| Formula | Space group | Functional | Result |
|---|---|---|---|
| neodymium rhodium silicide Nd2RhSi3 | P6/mmm, #191 | DFT-r2SCAN | nearest neighbours (Rh–Si) 2.36 Å; nearest neighbours (Nd–Si) 3.18 Å |
| double perovskite Cs2AgAsCl6 | - | r²SCAN+rVV10 | distance to the next valence band 0.94 eV |
| K2Sr3Si3O10 | C2/c, #15 | r²SCAN with spin–orbit coupling | valence spin splitting 0.00 meV; valence spin splitting coefficient α 0.00 eV Å; conduction spin splitting 0.00 meV; conduction spin splitting coefficient α 0.00 eV Å |
| indium rhodium sulfide InRh5S8 | F-43m, #216 | DFT-r2SCAN | states at the Fermi level per eV per atom of its element (In 5s) 0.003; states at the Fermi level per eV per atom of its element (In 5p) 0.024; states at the Fermi level per eV per atom of its element (Rh 4d) 0.18; states at the Fermi level per eV per atom of its element (S 3p) 0.063 |